Simulation summary

ZnSr in Pnma, orthorhombic, (301) slab
functional: DFT-r2SCAN
surface formation energy: 0.57 J m⁻²

Pt<sub>3</sub>Ta<sub>2</sub>S<sub>8</sub> in Pbam, orthorhombic, (110) slab
functional: r2SCAN+rVV10
surface formation energy: 0.36 J m⁻²

Pd<sub>6</sub>MgSb in P4/mmm, tetragonal, (100) slab
functional: DFT-r2SCAN
surface formation energy: 1.29 J m⁻²

ZnCu<sub>2</sub>GeTe<sub>3</sub>S in Cm, monoclinic, (010) slab
functional: DFT-r2SCAN
surface formation energy: 0.41 J m⁻²

SiTeS in C2/m, monoclinic, (10-1) slab
functional: DFT-r2SCAN
surface formation energy: 0.04 J m⁻²

Co<sub>3</sub>Ti<sub>2</sub>Zr in P4/mmm, tetragonal, (110) slab
functional: DFT-r2SCAN
surface formation energy: 2.10 J m⁻²

copper germanium telluride in Imm2, orthorhombic, (011) slab
functional: DFT (LDA)
surface formation energy: 0.51 J m⁻²

RuBi<sub>24</sub>Te<sub>23</sub>Se<sub>24</sub> in Cm, monoclinic, (001) slab
functional: r2SCAN+rVV10
surface formation energy: 0.34 J m⁻²